First-principles data

[BEEF-vdW] Zn4Sn4Te3Se5 (space group Cmm2), Cmm2 order with 42% unlike pairs (remark: doubtful: it includes the strain energy of another functional's geometry): energy relative to the Cmm2 order with 58% unlike pairs = 0.669 meV/atom
[BEEF-vdW] Zn2Ca3Sr3 (space group P2/m) (remark: doubtful: it includes the strain energy of another functional's geometry): formation energy = -0.1 eV per atom
[PBEsol] TiBaO3 (space group P3m1): calculated band gap = 2.1 eV [experimental value: TiBaO3 (perovskite, P4mm): band gap 3.3 eV (approximate)]
[r2SCAN] Ta4Ru2NiAl9 (space group P4mm): volume = 15 Å³ per atom